Computed values

formula, system, functional, remark, result
bare Ir(111) slab, "Cl atom (in Cl2Si; bonded to Si) of reacted SiHCl3 (split into Cl2Si (on Ir), H (on Ir) and Cl (on Ir)), adsorbed at a surface density of 0.98 × 10¹⁴ per cm²", RPBE ΔSCF on r2SCAN+rVV10 geometries, not checked against measurements; other products may be lower, Cl 2p3/2 core-electron binding energy shift (ΔCEBE) relative to Cl bound to Si in an isolated SiHCl3 molecule once the adsorbate-free substrate's work function is added -2.05 eV
clean surface of Al2O3 in the amorphous phase, "Cl atom (in Cl3Hf; bonded to Hf; Cl-Hf 2.30 Å) of reacted HfCl4 (split into Cl3Hf (on Al and O) and Cl (on Al)), adsorbed at a surface density of 0.90 × 10¹⁴ per cm²", HSE06 ΔSCF on r2SCAN+rVV10 geometries, "not checked against measurements; one small patch, and a learned potential made the glass; other products may be lower", Cl 2p3/2 core-level shift (CLS) from the line of Cl bound to Hf in gas-phase HfCl4 -0.67 eV
Ru(0001) slab with an ordered (2×2) overlayer of O adatoms in threefold hcp positions (¼ monolayer), "Cl atom (bonded to Si, and to Ru of the surface) of intact adsorbed SiCl4, adsorbed at a surface density of 0.99 × 10¹⁴ per cm²", PBEsol ΔSCF on r2SCAN+rVV10 geometries, "not checked against measurements; at best metastable, as a reacted form is lower", Cl 2p3/2 core-electron binding energy shift (ΔCEBE) relative to Cl bound to Si in an isolated SiCl4 molecule once the adsorbate-free substrate's work function is added -1.26 eV
"bare (010) surface of NiSi (space group Pnma, b < a and b < c)", "Cl atom (in AlCl2; bonded to Al, and to Ni of the surface) of reacted AlMeCl2 (split into AlCl2 (on Ni and Si) and CH3 (on Si)), adsorbed at a surface density of 0.89 × 10¹⁴ per cm²", RPBE ΔSCF on r2SCAN+rVV10 geometries, "not checked against measurements; the thin slab distorts; the surface is metastable, as it has a lower form; other products may be lower", "core-level Cl 2p3/2 binding-energy shift (relative to Cl bonded to Al in gaseous AlMeCl2, after adding the adsorbate-free surface's work function) -2.72 eV"
bare RuAl(110), "Cl atom (bonded to Al and 2 Ru of the surface; one of 2 alike) of reacted SiCl4 (split into Cl2Si (on Ru) and 2 × Cl (on Al and Ru)), coverage 1.00 per nm²", PBEsol ΔSCF on r2SCAN+rVV10 geometries, not checked against measurements; other products may be lower, Cl 2p3/2 core-electron binding energy shift (ΔCEBE) relative to Cl bound to Si in an isolated SiCl4 molecule once the adsorbate-free substrate's work function is added -2.93 eV
"bare CoSi2(111), ending in a Si-Co-Si trilayer", "Cl atom (bonded to Si and Co of the surface) of reacted TiCl4 (split into Cl3Ti (on Co and Si) and Cl (on Co and Si)), coverage 0.91 per nm²", PBEsol ΔSCF on r2SCAN+rVV10 geometries, not checked against measurements; other products may be lower, Cl 2p3/2 core-electron binding energy shift (ΔCEBE) relative to Cl bound to Ti in an isolated TiCl4 molecule once the adsorbate-free substrate's work function is added -1.85 eV
bare Pd(111) slab, "Cl atom (in ClMoO2; bonded to Mo, and to Pd of the surface) of the adsorbed product of the step MoO2Cl2 → MoO2Cl* + Cl*, adsorbed at a surface density of 0.95 × 10¹⁴ per cm²", PBEsol ΔSCF on r2SCAN+rVV10 geometries, not checked against measurements; the product may have lower forms, Cl 2p3/2 core-electron binding energy shift (ΔCEBE) relative to Cl bound to Mo in an isolated MoO2Cl2 molecule once the adsorbate-free substrate's work function is added -2.70 eV
bare TiN(100), "Cl atom (bonded to Si, and to Ti of the surface; one of 2 alike) of intact adsorbed SiH2Cl2, coverage 0.86 per nm²", PBEsol ΔSCF on r2SCAN+rVV10 geometries, "not checked against measurements; at best metastable, as a reacted form is lower", Cl 2p3/2 core-electron binding energy shift (ΔCEBE) relative to Cl bound to Si in an isolated SiH2Cl2 molecule once the adsorbate-free substrate's work function is added -3.77 eV